DFT results

r²SCAN predicts that dolomite-type SrSn(BO3)2 has a r2SCAN electronic dielectric constant of 3.01. HSE gives Sr2H2Te in I4/mmm a theoretical minimum direct band gap of 2.67 eV and a theoretical E_g (with SOC) of 2.36 eV. r²SCAN+rVV10 gives orthorhombic YInSe3 in Pnma, no. 62 a ρ of 6.14 g/cc, a formation energy ΔE_cp relative to the most competing phases of 72 meV per atom and a cohesive energy per atom of 4.38 eV per atom. Meep, on r²SCAN+rVV10 with the gap of HSE06 predicts that pyrite-type magnesium ditelluride in Pa-3, no. 205 has a WGP extinction ratio at 193 nm of 26.5 dB and a wire-grid transmittance T at λ = 193 nm of 32 %. PBEsol with the coupling to phonons predicts that Sc4ZrN4 in I4/m has a γ of 6.42 mJ/(mol K²). r²SCAN+D4 predicts that Bi4Te2Se in R-3m has a shear modulus of 18 GPa and a Young modulus of 46 GPa. isotropic Eliashberg theory in PBEsol predicts that tetragonal ZrMoP in P4/nmm, no. 129 has a superconducting critical temperature T_c from the isotropic Eliashberg equations of 2.5 K. r²SCAN+rVV10 gives tetragonal YPt3Ge in P4mm, no. 99 an atomic volume of 18 Å³/atom.